r2SCAN run on Tb3Ag3Ga8 [Immm] finished: elastic constant (C44) = 61.9 GPa, elastic constant (C55) = 47.8 GPa, elastic constant (C66) = 71.6 GPa
r2SCAN run on Ca5ZnO6 [C2/m] finished: electron mass (along c) = 0.43 m_e, electron mass (normal to the bc plane) = 0.44 m_e, electron mass (along b) = 0.46 m_e
r2SCAN run on La2InSi [Amm2] finished: nearest neighbours (In–Si) = 2.75 Å, nearest neighbours (La–Si) = 3.27 Å
r2SCAN run on Ba2AlH7 [C2/c] finished: elastic constant (C11) = 74.8 GPa, elastic constant (C12) = 17.0 GPa, elastic constant (C13) = 22.1 GPa, elastic constant (C22) = 52.1 GPa, elastic constant (C23) = 26.2 GPa, elastic constant (C33) = 54.0 GPa
r2SCAN run on Pb4Ti2Ta2O13 [Imm2] finished: electron density of states mass = 0.37 m_e, effective density of conduction states at 300 K = 5.6e+18 per cm³, distance to the next conduction band = 1.41 eV, hole mass = 2.0 m_e, hole density of states mass = 8.6 m_e, effective density of valence states at 300 K = 6.3e+20 per cm³
r2SCAN run on AgIrF6 [R-3] finished: hole mass (in the ab plane) = 23 m_e, hole mass (along c) = 8.6 m_e
r2SCAN run on Na3Er3TeS8 [R-3m] finished: formation energy = -1.71 eV per atom
r²SCAN+rVV10 run on In2CrGeSe6 [C2/c] finished: field gradient Vzz (In) = 9.85 ×10²¹ V/m², field gradient's asymmetry (In) = 0.54, quadrupole coupling size (In) = 184 MHz, highest NQR line (In) = 29.9 MHz, field gradient Vzz (Cr) = 0.96 ×10²¹ V/m², field gradient's asymmetry (Cr) = 0.91